Calculations on a nanosheet of PdSeO<sub>3</sub> (+1.5% biaxial strain in its plane) with PBEsol yield a total energy per atom referenced to zero strain of 0.316 meV per atom and a mean normal membrane stress (tension positive) of 0.282 N/m.
With PBE, we obtain for alpha-cristobalite SiO2 (P41212) (+2% uniaxial strain along [110]) a total energy per atom referenced to zero strain of 0.786 meV per atom and a tension-positive uniaxial stress of 1.153 GPa.
Calculations on CdHgTe2 (P-4m2) (+1% biaxial strain in the (100) plane) with PBEsol yield a total energy per atom referenced to zero strain of 1.161 meV per atom and a mean in-plane stress σ<sub>∥</sub> (positive = tensile) of 0.628 GPa.
With PET-OMAD-S (machine-learned potential), we obtain for GeSi<sub>2</sub>O<sub>6</sub> (C222, no. 21) (+0.8% biaxial strain in the (010) plane) a total energy per atom referenced to zero strain of 0.967 meV per atom and a mean in-plane stress σ<sub>∥</sub> (positive = tensile) of 1.311 GPa.
Calculations on SnGe<sub>4</sub>STe<sub>4</sub> (R3m, no. 160) (+1.5% biaxial strain in the (11-20) plane) with rev-vdW-DF2 yield a total energy per atom referenced to zero strain of 2.700 meV per atom and a mean in-plane stress σ<sub>∥</sub> (positive = tensile) of 1.099 GPa.
With PBE+D3(BJ), we obtain for Mo<sub>2</sub>SeTe<sub>3</sub> (P3m1, no. 156) (+2% uniaxial strain along [11-20], other dimensions held) a total energy per atom referenced to zero strain of 3.900 meV per atom and a tension-positive uniaxial stress of 2.657 GPa.
Calculations on CaFCl (P6<sub>3</sub>/mmc, no. 194) (+2% biaxial strain in the (11-20) plane, other dimensions held) with PBE yield a total energy per atom referenced to zero strain of 4.474 meV per atom and a mean in-plane stress σ<sub>∥</sub> (positive = tensile) of 1.807 GPa.
Calculations on rock-salt AgCl (-1.5% biaxial strain in the (110) plane) with PBE yield a total energy per atom referenced to zero strain of 1.070 meV per atom and a mean in-plane stress σ<sub>∥</sub> (positive = tensile) of -0.489 GPa.